Ti2HfCN2 [I4/mmm], (110) surface, 4.4 Å film; GGA-PBEsol; electron work function 2.76 eV
TiO(11-20) slab [P-6m2, hexagonal], 7.0 Å thick film; PBEsol+U; electron work function 4.00 eV; vs measured: TiO (phase not stated): work function = 4.7 eV (photoemission spectroscopy)
NbW4(110) slab [I4/mmm, tetragonal], 9.0 Å thick film; r²SCAN; electron work function 4.73 eV
Ir2P [Fm-3m], (111) surface, 6.5 Å film; GGA-PBE; electron work function 4.91 eV
TaNbWC3(010) slab [Imm2, orthorhombic], 4.4 Å thick film; RPBE; electron work function 3.51 eV
Mg5Au(10-10) slab [R32, rhombohedral], 6.2 Å thick film; r²SCAN; electron work function 3.52 eV
orthorhombic SrRuO3(001) slab, 8.4 Å thick film; GGA-PBE; electron work function 4.45 eV; vs measured: SrRuO3 (perovskite, Pnma): work function = 5.2 eV
zuktamrurite (FeP2), (010) surface plane, 8.5 Å thick film; PW91 (remark: doubtful); electron work function 5.24 eV